First-principles data

Formula; Symmetry; System; Theory; Remark; Result
interstitial Ni in amorphous In2O3; -; in charge state +3, mean value across supercells; r2SCAN; a learned potential made the glass; "q_Bader(Ni) at the starting point of migration 1.39 e; total spin moment at the initial state (IS) of the hop 1 μ_B; distance between Ni and the closest neighboring atom in the initial configuration for migration 1.83 angstrom; strain energy of the glass in the initial state of migration 4.92 eV"
CZr; Fm-3m; vacancy-mediated Ni diffusion, replacing zirconium, with a zirconium-site vacancy as its partner; r2SCAN; -; "Bader charge on Ni in the most stable configuration 0.35 e; m_Ni, lowest-energy state 0 μ_B; defect-induced volume change upon relaxation, lowest-energy state 3.0 Å3; nearest nickel-carbon separation in the lowest-energy state 1.78 angstrom"
interstitial Ni in amorphous Ga2O3; -; in charge state +2, mean value across supercells; r2SCAN; a learned potential made the glass; "Bader charge on the nickel (Ni) atom at the migration transition state 1.22 e; saddle-point net spin moment for migration 2 μ_B; shortest interatomic distance to Ni at the migration transition state 1.92 angstrom; E_strain of the glass (transition state of migration) 3.27 eV"
interstitial Ni in amorphous GeO2; -; in charge state 0, mean value across supercells; r2SCAN; "a learned potential made the glass; charge or spin leaves the guest in some cells; an electronic state is unsure"; "Bader charge on the nickel (Ni) atom at the migration transition state 0.80 e; saddle-point net spin moment for migration 1 μ_B; shortest interatomic distance to Ni at the migration transition state 2.00 angstrom; E_strain of the glass (transition state of migration) 2.12 eV"
interstitial Ni in amorphous TiO2; -; in charge state +2, mean value across supercells; r2SCAN; "a learned potential made the glass; an electronic state is unsure"; "Bader charge on the nickel (Ni) atom at the migration transition state 1.20 e; saddle-point net spin moment for migration 1.3 μ_B; shortest interatomic distance to Ni at the migration transition state 1.82 angstrom; E_strain of the glass (transition state of migration) 2.69 eV"
interstitial Ni in amorphous HfSiO4; -; q = +1, average of the lowest-energy sites of the cells; r2SCAN; a learned potential made the glass; "q_Bader(Ni) 0.76 e; total spin magnetic moment 1 μ_B"